Simulation summary

With r²SCAN on HSE06 geometries, we obtain for Mg on Si's site next to Si on C's site in 4H-SiC in P63mc (4H polytype, charge -1, spin 1/2, on the quasi-cubic site of C and the quasi-cubic site of Si, about C3v symmetry, nucleus: C with 4 Si at 1.87 to 1.90 Å, 3.26 Å from the atom with the most spin, mean of 3 alike) a net spin on the atom (in its Voronoi cell) of 0.028 electrons.
Calculations on an In_P center in cubic indium(III) phosphide in #216 (charge -1, spin 1/2, about Cs symmetry, nucleus: In with 3 P at 2.56 to 2.61 Å and 1 In at 2.65 Å, 2.65 Å from the atom with the most spin, mean of 2 alike) with r²SCAN on HSE06 geometries yield a net spin on the atom (in its Voronoi cell) of 0.038 electrons.
Calculations on the Ta_Zr-La_Zr complex in baddeleyite (zirconium dioxide) (charge +1, spin 1/2, about C1 symmetry, nucleus: Ta with 7 O at 1.90 to 2.33 Å, part of the defect, 2.12 Å from the atom with the most spin) with PBEsol on HSE06 geometries (remark: a lower, rearranged state exists) yield a net spin on the atom (in its Voronoi cell) of -0.014 electrons.
Calculations on an In_C center in diamond (carbon) (charge 0, spin 1/2, about C3v symmetry, nucleus: C with 4 C at 1.49 to 1.56 Å, 1.49 Å from the atom with the most spin, mean of 3 alike) with r²SCAN on HSE06 geometries yield a net spin on the atom (in its Voronoi cell) of 0.005 electrons.